First-principles data

Formula, Symmetry, Method, Result
CoNi2Sn4, C2/m, DFT-PBEsol, ΔEf -0.22 eV/atom
Ca4MnFe3O10, P21/c, r²SCAN+U, volume 12.4 Å3/atom